Computed values

Crystal & Symmetry & Case & Functional & Remark & Result \\
\hline
PtFe$_{5}$ & No. 2 & - & GGA-PBEsol & - & density 10.92 g/cm³; mean distance to the nearest neighbour 2.452 Å; mean distance from Pt to its 12 nearest neighbours 2.660 Å \\
HfTiCu & No. 129 & (0 0 1) slab, 10.6 Å thick film & GGA-PBEsol & - & work function 4.15 eV \\
CaCuBi & No. 216 & (1 1 0) slab, 4.7 Å thick film & GGA-PBEsol & - & ionization potential 2.99 eV \\
ZrTiSi4 & Pmma & (100) surface, 3.6 Å film & HSE & doubtful: it includes the strain energy of another functional's geometry & surface energy 1.73 J/m² \\